Calculated properties

monoclinic ZrO2, substitutional As impurity at the O site, O site with CN = 3, charge q = +5, As off-site after optimization, akin to a close interstitial–vacancy pair by HSE06 -> interatomic distance from As to its 2nd nearest Zr among the neighbours of As and of its original site 3.00 Å, k_stretch(As–Zr) for the 2nd nearest Zr neighbouring As or its starting site 6.1 eV/Å², 3rd shortest As–Zr distance, counting neighbors of As and of its unrelaxed position 3.19 Å, As–Zr stretching force constant for the 3rd nearest Zr among the neighbors of As and of its initial site 3.4 eV/Å², arsenic–oxygen separation for the 6th closest O in the combined coordination environment of As and its unrelaxed site 3.20 Å, k_stretch(As–O) for the 6th closest O to As among those adjacent to it or to its initial site -0.9 eV/Å²